First-principles data

Within r2SCAN meta-GGA, CaMg30AlO32 [P4/mmm] is found to have a volume per atom of 10 Å^3/atom.